compound	space group	case	theory	remark	surface energy [J/m2]
LaMgGa	P-62m	(20-21) slab	GGA-PBEsol	-	1.08
Zr3SiO8	I-42m	(112) slab	r²SCAN	-	1.54
β-AgGaO2	-	(210) slab	r²SCAN	may be polar	1.03
CdSiP2	I-42d	(103) surface	r²SCAN	-	0.94
BaSe3	P-421m	(110) slab	r²SCAN+rVV10	-	0.60
W2BeB	Amm2	(001) slab	r²SCAN	-	3.08
MnFe14Al	Cmmm	(100) slab	r²SCAN	-	2.23
Mn	Im-3m	(211) slab	r²SCAN	-	1.74
Cr5B3	I4/mcm	(001) slab, treated as non-magnetic	r²SCAN	-	3.61
KBaPSe4	Pnma	(302) slab	r²SCAN+rVV10	perhaps lowered by a distortion	0.30
NiVTe2	P-3m1	(10-12) slab	r²SCAN	-	0.52
Sc5SiTe4	I4/m	(001) slab	r²SCAN+rVV10	-	0.61